Computed values

Calculations on the Rh-Pt-Al compound RhPt₄Al₅ (P4/m, No. 83) with r2SCAN+SOC yield a DOS within ~0.2 eV of EF of 0.333 states/eV per atom.

With PBEsol, we obtain for the (001) face of Y-Ru-Sn compound YRu₄Sn₆ (I4̄2m, No. 121) (slab thickness = 9.8 Å) a DOS within ~0.2 eV of EF of 0.662 states/eV per atom.

With r2SCAN+SOC, we obtain for the (111) face of W-Mo compound WMo (Fd3̄m, No. 227) (slab thickness = 10.9 Å) a DOS within ~0.2 eV of EF of 0.439 states/eV per atom.

Calculations on the (110) face of Mg-Ag-Sn compound MgAgSn (F4̄3m, No. 216) (slab thickness = 18.2 Å) with LDA yield a DOS within ~0.2 eV of EF of 0.387 states/eV per atom.

With LDA, we obtain for the (010) face of zirconium titanium nitride Zr₂Ti₃N₅ (Immm, No. 71) (slab thickness = 4.4 Å) (remark: doubtful) a DOS within ~0.2 eV of EF of 0.494 states/eV per atom.

Calculations on the (010) face of hafnium sulfide Hf₂S₃ (C2/m, No. 12) (slab thickness = 15.9 Å) with HSE03 yield a DOS within ~0.2 eV of EF of 0.334 states/eV per atom.

With PBEsol, we obtain for the (101̄1) face of manganese germanide Mn₃Ge₂ (R3̄m, No. 166) (slab thickness = 12.6 Å) (remark: doubtful: the cells may be in different spin or electronic states, so their differences needn't come from the stated change) a DOS within ~0.2 eV of EF of 0.786 states/eV per atom, a spin polarization ratio near the Fermi energy of 3.02 % and a maximum atom-resolved spin moment of 2.158 μB.

With LDA, we obtain for a (100) film of Pd-Au compound Pd₄Au₅ (parent-cubic {110} orientation, with a thickness of about 8 Å) a DOS within ~0.2 eV of EF of 0.854 states/eV per atom.

Calculations on the (11-20) surface of BaAuSn (P-6m2) (7.3 Å film) with HSE06 yield a DOS within ~0.2 eV of EF of 0.545 states/eV per atom.

With vdW-DF3-opt2, we obtain for the (100) face of Hf-Pd-Cu compound Hf₂PdCu₂ (P4/mbm, No. 127) (slab thickness = 13.6 Å) a DOS within ~0.2 eV of EF of 0.853 states/eV per atom.

Calculations on a (010) film of titanium vanadium carbide Ti₃V₂C₅ (approximately 8 Å thick, with Zr on the outermost Ti sites) with HSE06 yield a DOS within ~0.2 eV of EF of 0.169 states/eV per atom.

With PBEsol, we obtain for the (100) YRu₂GeSi surface (I4mm, No. 107) (slab thickness = 8.3 Å) a DOS within ~0.2 eV of EF of 0.803 states/eV per atom.

With r2SCAN, we obtain for the (100) face of W-Ag compound WAg (Cmme, No. 67) (slab thickness = 7.9 Å) a DOS within ~0.2 eV of EF of 0.419 states/eV per atom.

Calculations on the Ni-Cu compound Ni₄Cu₅ (I4/mmm, No. 139) with r2SCAN-L yield a DOS within ~0.2 eV of EF of 0.890 states/eV per atom, a spin polarization ratio near the Fermi energy of -47.10 % and a maximum atom-resolved spin moment of 0.275 μB.

Calculations on a sheet of niobium telluride NbTe₅ (Cmcm, No. 63) (1 layer thick) with r2SCAN+D3(BJ) yield a DOS within ~0.2 eV of EF of 0.385 states/eV per atom.

Calculations on the (110) L21 MgNi₂Sb surface (slab thickness = 6.5 Å) with LDA yield a DOS within ~0.2 eV of EF of 0.741 states/eV per atom.

With HSE06, we obtain for the (100) face of Ir-Pt compound Ir₄Pt₅ (I4/mmm, No. 139) (slab thickness = 4.1 Å) a DOS within ~0.2 eV of EF of 0.752 states/eV per atom.

With HSE06, we obtain for the scandium tin oxide Sc₃SnO (P4/mbm, No. 127) a DOS within ~0.2 eV of EF of 0.420 states/eV per atom.

With LDA, we obtain for a (11-20) film of RbTeF₆ (thickness ≈ 8 Å, indices referred to the ordered cell) (remark: doubtful: the average over energy may be far from the value at the Fermi level itself, and can even change the other way) a DOS within ~0.2 eV of EF of 0.625 states/eV per atom.

With PBEsol, we obtain for a (11-20) film of lanthanum nickel copper oxide La₂NiCuO₆ (approximately 11 Å thick, with N on the outermost O sites) a DOS within ~0.2 eV of EF of 0.393 states/eV per atom, a spin polarization ratio near the Fermi energy of -40.43 % and a maximum atom-resolved spin moment of 0.788 μB.

With HSEsol, we obtain for the Mn-Fe-Co-Ni compound MnFe₂CoNi₂ (P4mm, No. 99) a DOS within ~0.2 eV of EF of 0.408 states/eV per atom, a spin polarization ratio near the Fermi energy of -52.47 % and a maximum atom-resolved spin moment of 3.647 μB.

Calculations on a (110) film of Zr-Nb-Ag compound Zr₂NbAg (≈7-Å-thick layer) with WC yield a DOS within ~0.2 eV of EF of 1.407 states/eV per atom.

Calculations on a (001) film of Sr-Pt-In compound SrPtIn (slab thickness of about 14 Å, indexed in the ordered cell, Pt atoms nearest the surface replaced with Au) with HSE06 yield a DOS within ~0.2 eV of EF of 0.471 states/eV per atom.

Calculations on a (110) film of Mg-Nb-Co compound MgNbCo₂ (≈9-Å-thick layer) with PBEsol yield a DOS within ~0.2 eV of EF of 0.604 states/eV per atom and a maximum atom-resolved spin moment of 0.000 μB.

With r2SCAN, we obtain for the (100) GeSiC surface (I4̄m2, No. 119) (slab thickness = 8.3 Å) a DOS within ~0.2 eV of EF of 0.193 states/eV per atom.

With r2SCAN, we obtain for the (100) face of Pu-Ni-In compound Pu₂Ni₂In (P4/mbm, No. 127) (slab thickness = 3.5 Å) (remark: not the ground state) a DOS within ~0.2 eV of EF of 0.813 states/eV per atom, a spin polarization ratio near the Fermi energy of 46.84 % and a maximum atom-resolved spin moment of 5.413 μB.

With r2SCAN+SOC, we obtain for the (110) Hf₂CN surface (P4/nmm, No. 129) (slab thickness = 9.1 Å) a DOS within ~0.2 eV of EF of 0.138 states/eV per atom.

Calculations on the (001) face of Sc-Ru-Ag compound Sc₆Ru₅Ag (Immm, No. 71) (slab thickness = 13.5 Å) with PBEsol yield a DOS within ~0.2 eV of EF of 0.710 states/eV per atom.

Calculations on the (101̄0) face of Cu-Zn-Al compound Cu₄Zn₃Al₂ (P3̄m1, No. 164) (slab thickness = 3.6 Å) with LDA yield a DOS within ~0.2 eV of EF of 0.454 states/eV per atom.

With HISS, we obtain for the (101̄0) face of Ba-Pt-Zn compound Ba₂Pt₃Zn₆ (P6̄2m, No. 189) (slab thickness = 20.3 Å) a DOS within ~0.2 eV of EF of 0.355 states/eV per atom.

Calculations on the (110) face of vanadium manganese arsenide VMn₂As (Fm3̄m, No. 225) (slab thickness = 4.0 Å) with PBEsol (remark: doubtful) yield a DOS within ~0.2 eV of EF of 0.999 states/eV per atom, a spin polarization ratio near the Fermi energy of -34.50 % and a maximum atom-resolved spin moment of 1.625 μB.

Calculations on the (100) surface of SrAuP (I-4m2) (8.6 Å film) with r2SCAN yield a DOS within ~0.2 eV of EF of 0.356 states/eV per atom.